[r2SCAN with half a core hole] a-In-Zn-O (cation ratio In:Zn = 1:2), O atom (of a hydroxyl; neighbours Zn at 1.99 Å (which has 4 O), Zn at 2.00 Å (4 O), Zn at 2.15 Å (4 O); H at 0.987 Å; 0.99 Å from the defect) at interstitial H (charge +1; as a hydroxyl; nearest metals Zn at 2.3 Å, Zn at 2.5 Å, Zn at 2.5 Å, In at 2.6 Å and Zn at 2.7 Å), spectrum broadened by 1 eV, photon energies calibrated using the experimental ZnO peak (remark: not checked against measurements; a learned potential made the glass): oxygen K-edge photoabsorption cross section at peak 1 of 3 = 0.82 Mb, σ_peak (O K-edge, 2nd of 3 peaks) = 1.20 Mb, maximum cross-section of the 3rd of 3 peaks in the O K-edge absorption spectrum = 0.60 Mb
[rev-vdW-DF2] NH2/NiAl(110) adsorption system (Al/Ni-terminated, 6.4 NH/nm² preadsorbed), surface cell area 0.94 nm²: sum of net atomic Bader charges over the adsorbate = -0.69 e, work function change upon adsorption, ΔΦ = -0.23 eV, highest-frequency harmonic mode of the adsorbate = 3424 1/cm
[r2SCAN+rVV10] bulk SnF4 crystal (I4/mmm), etch reaction SnF4(s) + 2 Hdmae(g) → SnF2(dmae)2(g) + 2 HF(g) (dmae = 2-dimethylaminoethoxide): overall reaction energy per removed atom = 0.78 eV
[rev-vdW-DF2] the reaction Ru(dmpd)2* → Ru(dmpd)* + dmpd* on Ru(10-15) precovered with 5.9 CO per nm², 1.69 nm² cell, dmpd: 2,4-dimethylpentadienyl (remark: this method missed its lab check on clean surfaces' barriers; a lower path may have been missed; any barrier to entering the layer is left out; DFT didn't follow the whole path): saddle-point energy with respect to the gaseous reactant = -3.37 eV
[PBEsol ΔSCF on HSE06+D3(BJ) geometries] non-crystalline HfO2 on top of a single WSe2 monolayer, O atom (bonded to 3 Hf at 1.98 to 2.24 Å; 2.0 Å from the defect's centre; 1.4 Å into the amorphous HfO2 from the interface) at an O vacancy (charge +2; 1.5 Å into the amorphous HfO2 from the interface) in a stack (remark: atoms' shifts narrowly missed their lab check; one small model of the interface; includes a wider rearrangement of the stack): change in the same atom's O 1s binding energy on introducing the defect = 1.46 eV, O 1s chemical shift due to initial-state effects, relative to the same atom in the defect-free system = 1.52 eV, final-state (screening) contribution to the O 1s binding energy shift relative to the same atom in the defect-free structure = -0.06 eV
[r²SCAN] a-Ga-Zn-O (cation ratio Ga:Zn = 2:1), O atom (bonded to 1 Ga and 2 Zn; 2.10 Å from the defect) at an O vacancy with one H 3.6 Å away (charge -1; as H on metal; the missing O was bonded to 2 Ga and 1 Zn; the metals nearest to the vacant site are Ga at 1.5 Å, Ga at 1.6 Å, Zn at 2.1 Å, Ga at 3.2 Å and Ga at 3.2 Å) (remark: not checked against measurements; a learned potential made the glass; metals trap two of the electrons; includes a lasting rearrangement of the glass; without the cell's charged background, about 0.2 eV higher per unit of positive charge; with the core hole its sign may differ): initial-state O 1s core-level shift (CLS) from the mean O binding energy in the defect-free film = -1.12 eV, initial-state chemical shift of the O 1s XPS binding energy from the same atom's defect-free value = 0.26 eV
[r2SCAN+rVV10] Co_6 on a bare (110)-oriented rutile TiO2 substrate, most stable of the structures adsorbed flat (remark: depends on the slab's thickness): shortest Co-Co distance in the cluster = 2.32 Å, nearest-neighbor distance to a surface O atom = 1.97 Å, Bader net charge on the supported cluster (positive = electron-deficient) = 2.38 e, Hirshfeld net spin population N↑ − N↓ of the cluster = 12.3 μB, cluster–support adhesion energy, E_adh (gas-phase cluster fixed in the adsorbed geometry as reference, positive for binding) = 8.39 eV
[PBEsol on HSE06 geometries] monoclinic HfO2, Mg–C defect pair (Mg_Hf–C_O), charge -1, spin 1/2, on the O site with 3 Hf at a mean 2.08 Å, about C1 symmetry, nucleus: O with 4 Hf at 2.11 to 2.28 Å, 2.54 Å from the atom with the most spin (remark: this charge is never the stable one; the sign means little, as η is near 1): ¹⁷O quadrupolar coupling constant CQ = -1.00 MHz
[r2SCAN+rVV10] SiMe3Cl adsorbed on β-Si3N4(0001) with 6.0 Cl and 6.0 NH per nm², molecular adsorption, coverage 0.67 nm⁻²: substrate deformation energy E_def,sub = 0.00 eV, molecular deformation energy on adsorption = 0.00 eV, ΔE_int of the deformed adsorbate and slab = -0.32 eV, nonlocal dispersion component of E_ads = -0.23 eV
[LAK on r2SCAN geometries] a-Ga-Zn-O (cation ratio Ga:Zn = 5:1), O atom (neighbours Ga at 1.89 Å (which has 4 O), Ga at 1.94 Å (4 O), Zn at 2.01 Å (4 O); 2.6 Å from the defect) at an O vacancy with one H 2.3 Å away (charge 0; as H on metal; the missing O was bonded to 3 Ga; the metals nearest to the vacant site are Ga at 1.6 Å, Ga at 1.7 Å, Ga at 1.9 Å, Zn at 3.2 Å and Ga at 3.3 Å) (remark: not checked against measurements; a learned potential made the glass; this form is never the stable one in HSE06): ¹⁷O isotropic hyperfine coupling constant = -193 MHz, ¹⁷O HFC tensor principal value of least magnitude = -177 MHz, principal ¹⁷O hyperfine coupling constant of intermediate magnitude = -177 MHz, ¹⁷O hyperfine coupling Azz (largest-magnitude principal value) = -225 MHz
[binary-encounter-Bethe (BEB) theory on G0W0 levels//ωB97X-D3(BJ)] gaseous MnMe(CO)2, name: dicarbonyl(methyl)manganese (remark: not checked against measurements): kiz (Maxwellian, Te = 2 eV) = 7.2e-16 m³/s, kiz (Maxwellian, Te = 3 eV) = 4e-15 m³/s, kiz (Maxwellian, Te = 5 eV) = 2e-14 m³/s, kiz (Maxwellian, Te = 10 eV) = 9.5e-14 m³/s
[r2SCAN+rVV10] hydroxylated α-Al2O3(0001), with 15.3 bridging OH per nm², band of the antisymmetric deformation of SiH3 bonded to O (mixed with the O-Si stretch of SiH3 bonded to O; 2 modes per cell) at the reacting site after the step O-H* + SiH3(NSi2H6) → O-SiH3* + disilazane, 1.4 nm² cell (remark: not checked against measurements; the product may have lower forms): IIR per cell (E ⊥ surface) = 41 km/mol
[LDA] a (101) superlattice of rutile TiO2 and ZrO2, 1 and 3 cation planes in turn, stress-free, space group Pc, the ideal rutile cell's axes (remark: not checked against measurements; the cell is polar, so this may be a frozen ferroelectric's response; undoped rutile TiO2 comes out much too soft): formal-charge ionic polarization = 7.6 μC/cm2
[rev-vdW-DF2//r2SCAN+rVV10] clean Ge(001)-(2×1) apart from the reaction site, reaction SiCl3* → SiCl2* + Cl* (decomposition of an adsorbed fragment; the group's Cl moves to a surface Ge atom that is bonded to its site, and its Si atom bonds to a surface Ge atom that is bonded to its site) at neighbouring atoms of two dimers in one row (Ge-SiCl3 and Ge-Cl), 2.56 nm² surface cell (remark: not checked against measurements): E_rxn to the product, at the best site located = 0.02 eV
[r²SCAN] As_Si with additional H near the interface of HfO2/SiO2 on strained Si0.75Ge0.25(001) (strained to Si), interface 1 (upper (001) face of Si0.75Ge0.25 under SiO2), 3.1 Å into Si0.75Ge0.25 (remark: one site in one model; the passivant doesn't stay bonded at the defect; not checked against measurements): ΔE(passivation) with H2 molecules as the source or sink of atoms, for εF at midgap in Si0.75Ge0.25 (negative values exothermic) = 0.73 eV
[ωB97X-D3(BJ)] transition state of the gas-phase abstraction Si(CH3)3(N(CH3)2) + NH2 → Si(CH2)(CH3)2(N(CH3)2) + NH3, S = 1/2 pathway: absolute frequency of the imaginary mode = 1772 1/cm, sum of Hirshfeld charges on the atoms of the first reactant = 0.06 e, integrated spin density on the atoms of reactant 1 = 0.47
[r²SCAN] amorphous InGaZnO_x (In/Ga/Zn molar ratio 2/3/1), Ga atom (bonded to 4 O; 3.30 Å from the defect) at an O vacancy with one H 3.0 Å away (charge -1; as H on metal; the missing O was bonded to 2 Ga and 1 Zn; the metals nearest to the vacant site are Zn at 1.8 Å, In at 2.0 Å, In at 2.5 Å, Ga at 3.3 Å and Ga at 3.5 Å) (remark: such values missed their lab check; a learned potential made the glass; metals trap two of the electrons, and in HSE06 such forms are almost never as stable as charge +1; includes a lasting rearrangement of the glass): C_Q(⁷¹Ga) = 20.2 MHz, electric field gradient asymmetry parameter = 0.44
[PBEsol ΔSCF on r2SCAN+rVV10 geometries] hydroxylated monoclinic ZrO2(-111) surface (4.5 bridging OH/nm²), surface Zr atom (bonded to 6 O, and to Cl of the adsorbate; 1.5 Å below the adsorbate-free surface's top heavy atom; one of 2 alike) beside intact adsorbed MoOCl4, 0.75 nm⁻² coverage (remark: its lab check passed, but had no case like this; its calibration, in a metal, may not carry over; a bond of the surface opens; less sure for a transition metal in a compound): Zr 3d5/2 binding energy (referenced to the vacuum level of the adsorbate-free surface, calibrated to one measured line) = 185.85 eV
[HSE06 on r2SCAN geometries] amorphous In-Ga-Zn oxide (In:Ga:Zn = 4:1:1), In atom (bonded to 5 O; 2.65 Å from the defect) at an O vacancy (charge 0; the missing O was bonded to 4 In; nearest metals In at 2.0 Å, In at 2.1 Å, In at 2.5 Å, In at 2.7 Å and Ga at 3.4 Å) (remark: such values missed their lab check, which had only other elements; a learned potential made the glass): QCC C_Q for In-115 = -216 MHz
[ωB97M-V/SMD//B3LYP-D4 with no outer waters] [Ru(H2PO4)2(OH)(H2O)3] dissolved in water, octahedral, doublet, ligand bound by 2 phosphoryl O, protonated at phosphoryl O ×4; ligand, in any protonation state: phosphate: E_HOMO = -9.082 eV, E(LUMO) (may correspond to a diffuse state) = -0.423 eV, solvation free energy (continuum model) = -193.7 kJ mol⁻¹, dipole moment μ = 11.84 D
[r2SCAN+rVV10] clean (0001) surface of α-quartz SiO2, reconstructed into siloxane bridges, surface O atom (bonded to Si, and to Si of the adsorbate; 0.7 Å above the adsorbate-free surface's top heavy atom) beside the adsorbed product of the step SiMe3(NMe2) → SiMe3* + NMe2*, 0.70 nm⁻² coverage (remark: the product may have lower forms): internuclear distance of the oxygen-silicon bond = 1.59 Å, O–Si bond length to the adsorbate = 1.67 Å
[HSE] cubic Sc2O3 (Ia-3), F incorporated on the O sublattice, net spin moment: 1 μB for charge 0, 0 μB for charge -1 (remark: such values missed their lab check): reorganisation energy λ for q = 0, starting at the q = -1 equilibrium geometry = 1.00 eV, Huang–Rhys factor S for relaxation in charge state 0 from the geometry of charge state -1 = 20, effective phonon frequency ħΩ for charge state 0 in the 0/-1 configuration coordinate diagram = 41 meV, reorganisation energy λ for q = -1, starting at the q = 0 equilibrium geometry = 0.85 eV, Huang–Rhys factor S for relaxation in charge state -1 from the geometry of charge state 0 = 17, effective phonon frequency ħΩ for charge state -1 in the 0/-1 configuration coordinate diagram = 40 meV
[RPBE//rev-vdW-DF2] reaction Ir(C2H4)2(Cp)* + H* → Ir(C2H4)2* + CpH* on Ir(211) (remark: this method puts whole depositions too far uphill; an adsorbate's ring lies on the surface, and has nearly left its metal): energy of reaction with all species adsorbed separately = -0.88 eV
[r²SCAN] interstitial oxygen near the interface between amorphous Al2O3 and the underlying amorphous InGaZnO4, 6.0 Å into the amorphous InGaZnO4 from interface 2, bonded to 2 O at charge +2, bonded to 1 Ga + 3 In + 1 Zn at charge -2, Fermi level at the VBM of amorphous InGaZnO4, against O2 molecules (remark: one site in one model; not converged with the cell's size; not checked against measurements): E_f (q = +1) = 0.67 eV
[LDA] P21/c Hf0.5Zr0.5O2 with 6.25% of the cations replaced by Al, charge-balanced by O vacancies at 1.56% site concentration, in-plane cell vectors of the polar phase's (001) plane scaled by +1% biaxial strain, own orientation of lowest energy, one special quasi-random Hf15Zr15Al2O63 cell (remark: not checked against measurements): ΔE relative to the polar Pca2_1 film = -35.7 meV per formula unit
[RPBE//rev-vdW-DF2] the reaction SiH2I2* → SiHI2* + H* on Co/Si-terminated CoSi(100) precovered with 0.6 iPr-dad per nm², 1.56 nm² cell, iPr-dad: 1,4-diisopropyl-1,4-diazabutadiene: saddle-point energy with respect to the gaseous reactant = -0.86 eV
[optB88-vdW//rev-vdW-DF2] reaction MoO2(acac)2* + O* → MoO2(acac)* + CH3C(O)2CHC(CH3)O* on Mo(111), acac: acetylacetonate (remark: this method puts whole depositions too far uphill): energy of reaction with all species adsorbed separately = -0.44 eV
[r2SCAN molecular dynamics] Si(100)-2×1 fully covered by F-Si-Si-F dimers, one impact of a neutral 35 eV Ar atom, 0° incidence, targeted 0.1 Å from the highest atom, which is F, passing 0.11 Å from F 1.5 Å over the top and 0.60 Å from Si level with the top, 0 K slab, z positive into the surface from the host's highest atom (remark: one trajectory, not a mean): projectile kinetic energy at 66.1 fs = 0.62 eV, projectile kinetic energy at 105 fs = 0.34 eV, projectile kinetic energy at 188.7 fs = 0.22 eV, projectile kinetic energy at 272.4 fs = 0.51 eV, projectile kinetic energy at 353.4 fs = 0.40 eV, projectile kinetic energy at 437.4 fs = 0.42 eV
[rev-vdW-DF2] reaction SiH2I2* → SiH2I* + I* on Si-terminated TaSi2(10-12) precovered with 7.9 CH3 per nm², surface cell area 1.53 nm² (remark: not checked against measurements; the surface itself rearranges; an adsorbed state may be short-lived; it may split as it lands; the layer rearranges into a higher form than its reference, and a lower one may exist; the layer has a lower arrangement that the search missed): energy of reaction with all species adsorbed separately = -0.59 eV
[optB88-vdW//rev-vdW-DF2] Co(EtCp)2 adsorbed on Si-terminated CoSi2(111) precovered with 5.4 Cl per nm², surface cell area 1.49 nm² (remark: the same calculation in rev-vdW-DF2 missed its lab check on clean surfaces; includes a transfer of charge that depends on the cell, and is probably overstated): adsorption energy E_ads (negative = bound) = -3.17 eV, E_ads − E_ads(clean surface), positive if weaker = -1.22 eV
[HSE06 on r2SCAN geometries] amorphous Ga-Zn oxide (Ga:Zn = 1:1), O atom (bonded to 2 Ga and 1 Zn; 2.01 Å from the defect) at an O vacancy (charge +2; the missing O was bonded to 1 Ga and 2 Zn; nearest metals Zn at 2.5 Å, Zn at 2.5 Å, Ga at 2.8 Å, Ga at 3.1 Å and Ga at 3.4 Å) (remark: such values missed their lab check; a learned potential made the glass; includes a lasting rearrangement of the glass): oxygen-17 quadrupolar coupling C_Q = 4.92 MHz
[DD-r2SCAN] HfSiO4 (I41/amd), Al on Si's site next to Si on Hf's site, in its lowest form at each charge (remark: not checked against measurements): relaxation volume in charge state -1 with the Fermi level at the valence band maximum = -3.2 Å^3, relaxation volume in charge state -1 with the Fermi level at the conduction band minimum = -7.1 Å^3, dE_f/dε_∥ ((001) biaxial strain, tension positive, charge state -1, EF = E_VBM) = 315 meV/%, minimum ∂E_form/∂ε over orientations, uniaxial tension along [100] with lateral relaxation, charge state -1, Fermi level at Ev = 109 meV/%, upper limit over orientations of the formation energy vs. tensile strain slope, uniaxial stress along [100], charge -1, Fermi energy at the valence band edge = 189 meV/%